Formula; Symmetry; Case; Method; Remark; Hole eff. mass (directional harmonic avg.) [m_e]
Al6MoO12; R-3; +1.12% shear strain between [11-20] and [1-100]; DFT-LDA; doubtful; 2.546